Simulation summary

Crystal; Space group; Case; Functional; Computed Eg [eV]
Ge₂Si₃C₃; Pm, No. 6; -; HSE; 0.00
Cd₅HgS₅Se; Pm, No. 6; -; r²SCAN; 0.77
TiPd₃(100) surface; I4/mmm, No. 139; 3.9 Å thin film; HSEsol; 0.00
Ba2ScO4; I4/mmm; (001) surface, 19.8 Å film; HSE; 0.00
CaBiO2I; Cmcm; (110) surface, 5.2 Å film; HSE12; 4.52
NbSnS₄; C2/m, No. 12; -; r²SCAN; 0.00
WFePt₂; I4/mmm, No. 139; -; GGA-PBEsol; 0.00
Ba2SrAg; Pnma; (010) surface, 16.6 Å film; HSEsol; 0.00
Y8CuAu5Zn2; I4/mmm; -; HSE; 0.00
L12 Ni3Fe; Pm-3m; (311) surface, 4.2 Å film; DFT-LDA; 0.00
V₅GaAl₂(100) surface; I4/mmm, No. 139; 5.5 Å thin film; HSE; 0.00
Sc₂CoSi₂(010) surface; C2/m, No. 12; 7.8 Å thin film; HSE; 0.00
Zr4PtCu; P4/mmm; (110) surface, 7.0 Å film; HSE; 0.00
YScAgCu; P4mm; (110) surface, 4.8 Å film; HSEsol; 0.00
CaO₃; Aea2, No. 41; -; GGA-PBEsol; 2.38
KNbO₃; R3̄, No. 148; -; M08-SO; 8.74
Mg₈Au₃Sn₂(010) surface; Cmmm, No. 65; 13.7 Å thin film; r²SCAN+D3(BJ); 0.00
LuTlS₂(112̄0) surface; R3̄m, No. 166; 7.7 Å thin film; HSEsol; 2.34
CaC4O4; I41/amd; (110) surface, 4.9 Å film; HSE; 5.25
BaP₃; C2/m, No. 12; -; B3PW91; 1.67
HfCoNiGa(110) surface; F4̄3m, No. 216; 4.2 Å thin film; HSE; 0.00
Ni7Cu2; P-31m; (11-20) surface, 6.4 Å film; DFT-LDA; 0.00
Pd₇GaAs₂(100) surface; I4/mmm, No. 139; 3.9 Å thin film; GGA-PBEsol; 0.00
NiInSn; F4̄3m, No. 216; -; HSE; 0.00
Fr₂WOCl₅(100) surface; I4mm, No. 107; 7.1 Å thin film; HISS; 0.00
Fe₆Ga; R3̄m, No. 166; -; HSE; 0.00
MnRhPtAl(110) surface; F4̄3m, No. 216; 8.6 Å thin film; HLE17; 0.00
Ti₃NbRu₄(110) surface; P4/mmm, No. 123; 10.8 Å thin film; HSE; 0.00
IrPS₃Se; C2/m, No. 12; two-dimensional (2D) nanosheet, 1 monolayer; r²SCAN+D3(BJ)-ATM+SOC; 1.72
Zr₄ZnSb(101) surface; P4/mcc, No. 124; 8.6 Å thin film; SG4; 0.00
Ta9V3Nb2; P1; -; r²SCAN+SOC; 0.00
Cd₄ZnSe₂Te₃(112̄0) surface; R3m, No. 160; 8.8 Å thin film; HSE; 2.22